Simulation summary

Within r²SCAN, N$_{2}$TaTi (space group I4$_{1}$/amd, no. 141) is found to have a mean net Bader charge per Ti atom of 1.72 e, a mean net Bader charge per Ta atom of 2.00 e and a mean net Bader charge per N atom of -1.86 e.